compound, space group, system, theory, result
rock-salt BrNa(110) slab, Fm-3m, 8.4 Å thick layer, DFT-PBEsol, average nearest-neighbor distance 2.860 Å; film thickness measured between the outermost atomic centers 6.423 Å; shortest interatomic distance 2.842 Å
intermetallic NaZn2Ga2(100) slab, I4/mmm, 4.0 Å thick layer, DFT (LDA), average nearest-neighbor distance 2.558 Å; film thickness measured between the outermost atomic centers 2.318 Å; shortest interatomic distance 2.429 Å
GeS(11-20) slab, R3m, 11.3 Å thick layer, DFT-PBEsol, average nearest-neighbor distance 2.445 Å; film thickness measured between the outermost atomic centers 9.348 Å; shortest interatomic distance 2.389 Å
NiSeTe(11-20) slab, P3m1, 7.5 Å thick layer, DFT-r2SCAN, average nearest-neighbor distance 2.373 Å; film thickness measured between the outermost atomic centers 6.003 Å; shortest interatomic distance 2.304 Å
CdMgSSe(11-20) slab, P3m1, 6.3 Å thick layer, DFT-r2SCAN, average nearest-neighbor distance 2.454 Å; film thickness measured between the outermost atomic centers 4.481 Å; shortest interatomic distance 2.365 Å
CdSnP2, R3m, "(11-20) surface, 4.2 Å film", DFT-PBEsol, average nearest-neighbor distance 2.451 Å; film thickness measured between the outermost atomic centers 2.924 Å; shortest interatomic distance 2.429 Å
titanium molybdenum nitride TiMoN2, P-6m2, "(11-20) slab, 7.2 Å thick layer", DFT-PBE, average nearest-neighbor distance 2.041 Å; film thickness measured between the outermost atomic centers 5.797 Å; shortest interatomic distance 1.945 Å
ScYAlN3, P3m1, "(11-20) surface, 4.7 Å film", DFT (LDA), average nearest-neighbor distance 2.037 Å; film thickness measured between the outermost atomic centers 3.431 Å; shortest interatomic distance 1.848 Å
α-O2Pt, P6_3mc, "sheet, 1L", PBE+D3(BJ), average nearest-neighbor distance 2.047 Å; separation of the outermost nuclei along the surface normal 1.904 Å; lattice constant a 3.139 Å
Co, Fm-3m, "(001) surface, 13.8 Å film", DFT-PBEsol, average nearest-neighbor distance 2.434 Å; film thickness measured between the outermost atomic centers 12.09 Å; shortest interatomic distance 2.415 Å
AlBrN2Sn, -, "(100) film, thickness ≈ 7 Å, indices referred to the ordered cell, I substituted for the outermost Br", DFT-PBEsol, average nearest-neighbor distance 2.021 Å; separation of the outermost nuclei along the surface normal 6.913 Å; distance from a substituted site to the nearest host atom in the film 2.755 Å
cesium iodide CsI3, Pnma, "(001) slab, 15.1 Å thick layer", DFT-r2SCAN, average nearest-neighbor distance 3.153 Å; film thickness measured between the outermost atomic centers 15.19 Å; shortest interatomic distance 2.827 Å
Ga3AlIn2N6, P31m, "(10-10) surface, 4.9 Å film", DFT-PBEsol, average nearest-neighbor distance 1.910 Å; film thickness measured between the outermost atomic centers 3.271 Å; shortest interatomic distance 1.847 Å
galena (PbS), -, "(110) slab, 10.6 Å thick layer", DFT-PBE, average nearest-neighbor distance 2.871 Å; film thickness measured between the outermost atomic centers 8.270 Å; shortest interatomic distance 2.831 Å
intermetallic NiPd(11-20) slab, R-3m, 4.0 Å thick layer, DFT-PBE, average nearest-neighbor distance 2.499 Å; film thickness measured between the outermost atomic centers 2.709 Å; shortest interatomic distance 2.298 Å
intermetallic LiZn3(0001) slab, P6_3/mmc, 6.6 Å thick layer, DFT-PBE, average nearest-neighbor distance 2.744 Å; film thickness measured between the outermost atomic centers 4.804 Å; shortest interatomic distance 2.713 Å